compound; space group; case; measured; functional; remark; result
orthorhombic Hf2Au3In3; No. 38; -; -; RPBE; -; density of states within about 0.2 eV of the Fermi level 0.527 states/eV per atom
trigonal Au2SrSnO4; No. 164; -; -; DFT-LDA; doubtful: the average over energy may be far from the value at the Fermi level itself, and can even change the other way; density of states within about 0.2 eV of the Fermi level 0.663 states/eV per atom
monoclinic ordered W0.875Mo0.125; No. 12; (001) plane strained biaxially by +1.5%; -; DFT (PBE); -; "density of states within about 0.2 eV of the Fermi level 0.500 states/eV per atom; energy relative to the unstrained cell 10.98 meV/atom; mean in-plane stress, positive in tension 7.423 GPa"
ZrSnS4; P-4m2; -; -; DFT-LDA; doubtful; density of states within about 0.2 eV of the Fermi level 0.128 states/eV per atom
cubic LaYOsMg; No. 216; keeping the LuYOsMg lattice; -; DFT (r2SCAN); -; "density of states within about 0.2 eV of the Fermi level 0.647 states/eV per atom; mean Fermi velocity 4.777 10⁵ m/s"
trigonal ordered InAs0.25Sb0.75; No. 156; -; -; PBE+D3(BJ); -; density of states within about 0.2 eV of the Fermi level 0.041 states/eV per atom
tetragonal NiCu2Al3; No. 123; -; -; DFT-LDA; -; density of states within about 0.2 eV of the Fermi level 0.208 states/eV per atom
monoclinic In2NSb; No. 8; -3.6% [100] uniaxial strain, lateral dimensions fixed; -; DFT-LDA; -; density of states within about 0.2 eV of the Fermi level 0.167 states/eV per atom
Ga3Sb2As; P3m1; -1.5% biaxial strain in the (0001) plane; -; DFT (PBEsol); -; "density of states within about 0.2 eV of the Fermi level 0.026 states/eV per atom; energy relative to the unstrained cell 5.117 meV/atom; mean in-plane stress, positive in tension -2.004 GPa"
bcc Fe; No. 229; -; ordered moment = 2.2 μB (for Fe, polarized neutron diffraction); DFT (PBE); -; "density of states within about 0.2 eV of the Fermi level 0.964 states/eV per atom; mean Fermi velocity 3.961 10⁵ m/s; spin polarisation near the Fermi level 39.99 %; largest spin moment on one atom 2.253 μB"
rhombohedral Mn2CoAgSb2; No. 160; -; -; DFT (PBE); -; "density of states within about 0.2 eV of the Fermi level 0.328 states/eV per atom; spin polarisation near the Fermi level 73.79 %; largest spin moment on one atom 3.739 μB"
Pd; Fm-3m; at 6 GPa; Pd (Fm-3m) at ambient pressure: melting point = 1545 °C; DFT (r2SCAN); -; "density of states within about 0.2 eV of the Fermi level 2.006 states/eV per atom; mean Fermi velocity 3.030 10⁵ m/s; melting point 1854 K"
CuGaSe2; P4/mmm; -; -; DFT (r2SCAN); -; "density of states within about 0.2 eV of the Fermi level 0.386 states/eV per atom; mean Fermi velocity 7.568 10⁵ m/s"
monoclinic HfZrGe2Si2; No. 5; -; -; rSCAN; -; density of states within about 0.2 eV of the Fermi level 0.306 states/eV per atom
hexagonal LaIr3Si2; No. 191; keeping the LaIr3Ge2 lattice; -; optB88-vdW; -; density of states within about 0.2 eV of the Fermi level 0.400 states/eV per atom
tetragonal Ta2Ir3Pt3B2; No. 99; keeping the Hf2Ir3Pt3B2 lattice; -; DFT (r2SCAN); -; density of states within about 0.2 eV of the Fermi level 0.347 states/eV per atom